We ran rev-vdW-DF2 on TaCp(CO)4 adsorbed on Si-terminated TaSi2(10-12) (remark: the surface itself rearranges) and found that its shortest bond from adsorbate Ta to surface Si is 2.84 Å, its shortest bond from adsorbate Ta to surface Ta is 3.36 Å, its shortest bond from adsorbate C to surface Si is 1.97 Å, its shortest bond from adsorbate C to surface Ta is 2.23 Å, its shortest bond from adsorbate O to surface Ta is 1.99 Å and its longest Ta-C bond length within the adsorbate is 2.54 Å.